First-principles data

## zinc-blende BeSe
HSE06 results
hole Fermi surface complexity factor (HSE06): 2.1
HSE06 hole effective mass along the lightest direction: 0.54 m_0
mh* in the heaviest direction (HSE06): 0.54 m_0
minimum vertical separation between the two highest valence bands near the VBM (HSE06): 0.00 eV
assured HSE06 complexity factor for holes: 2.1
assured HSE06 hole DOS effective mass: 0.90 m_0

## PrCd3P3 (P6_3/mmc)
HSE06 results
remark: without spin-orbit coupling
hole Fermi surface complexity factor (HSE06): 2.2
HSE06 hole effective mass along the lightest direction: 0.34 m_0
mh* in the heaviest direction (HSE06): 0.87 m_0
minimum vertical separation between the two highest valence bands near the VBM (HSE06): 0.00 eV
assured HSE06 complexity factor for holes: 2.2
assured HSE06 hole DOS effective mass: 0.72 m_0

## chalcopyrite AgGaSe2
HSE06 results
hole Fermi surface complexity factor (HSE06): 1.1
HSE06 hole effective mass along the lightest direction: 0.34 m_0
mh* in the heaviest direction (HSE06): 0.75 m_0
minimum vertical separation between the two highest valence bands near the VBM (HSE06): 0.16 eV
assured HSE06 complexity factor for holes: 1.1
assured HSE06 hole DOS effective mass: 0.58 m_0

## ordered Cd0.8Zn0.2S (R3m)
HSE06 results
hole Fermi surface complexity factor (HSE06): 1.1
HSE06 hole effective mass along the lightest direction: 0.83 m_0
mh* in the heaviest direction (HSE06): 3.77 m_0
minimum vertical separation between the two highest valence bands near the VBM (HSE06): 0.04 eV
assured HSE06 complexity factor for holes: 1.1
assured HSE06 hole DOS effective mass: 1.20 m_0

## Ag3BiTe3 (R-3)
HSE06 results
hole Fermi surface complexity factor (HSE06): 6.7
HSE06 hole effective mass along the lightest direction: 0.52 m_0
mh* in the heaviest direction (HSE06): 0.80 m_0
minimum vertical separation between the two highest valence bands near the VBM (HSE06): 0.08 eV
assured HSE06 complexity factor for holes: 1.3
assured HSE06 hole DOS effective mass: 0.48 m_0

## YAg3Te3 (R-3)
HSE06 results
hole Fermi surface complexity factor (HSE06): 1.0
HSE06 hole effective mass along the lightest direction: 0.22 m_0
mh* in the heaviest direction (HSE06): 0.70 m_0
minimum vertical separation between the two highest valence bands near the VBM (HSE06): 0.17 eV
assured HSE06 complexity factor for holes: 1.0
assured HSE06 hole DOS effective mass: 0.29 m_0

## chalcopyrite MgSiAs2 (I-42d)
HSE06 results
hole Fermi surface complexity factor (HSE06): 0.9
HSE06 hole effective mass along the lightest direction: 0.24 m_0
mh* in the heaviest direction (HSE06): 0.53 m_0
minimum vertical separation between the two highest valence bands near the VBM (HSE06): 0.20 eV
assured HSE06 complexity factor for holes: 0.9
assured HSE06 hole DOS effective mass: 0.36 m_0

## MgCdGe2P4 (I-4)
HSE06 results
hole Fermi surface complexity factor (HSE06): 0.9
HSE06 hole effective mass along the lightest direction: 0.37 m_0
mh* in the heaviest direction (HSE06): 0.58 m_0
minimum vertical separation between the two highest valence bands near the VBM (HSE06): 0.11 eV
assured HSE06 complexity factor for holes: 0.9
assured HSE06 hole DOS effective mass: 0.47 m_0

## Cd2Si2AsP3 (C2)
HSE06 results
hole Fermi surface complexity factor (HSE06): 1.1
HSE06 hole effective mass along the lightest direction: 0.22 m_0
mh* in the heaviest direction (HSE06): 0.79 m_0
minimum vertical separation between the two highest valence bands near the VBM (HSE06): 0.21 eV
assured HSE06 complexity factor for holes: 1.0
assured HSE06 hole DOS effective mass: 0.40 m_0

## AgAl3As2Te2 (P-4m2)
HSE06 results
hole Fermi surface complexity factor (HSE06): 2.1
HSE06 hole effective mass along the lightest direction: 0.46 m_0
mh* in the heaviest direction (HSE06): 2.91 m_0
minimum vertical separation between the two highest valence bands near the VBM (HSE06): 0.14 eV
assured HSE06 complexity factor for holes: 0.9
assured HSE06 hole DOS effective mass: 0.54 m_0

## AgCuInGaTe4 (I-4)
HSE06 results
hole Fermi surface complexity factor (HSE06): 1.0
HSE06 hole effective mass along the lightest direction: 0.35 m_0
mh* in the heaviest direction (HSE06): 0.47 m_0
minimum vertical separation between the two highest valence bands near the VBM (HSE06): 0.02 eV
assured HSE06 complexity factor for holes: 1.0
assured HSE06 hole DOS effective mass: 0.43 m_0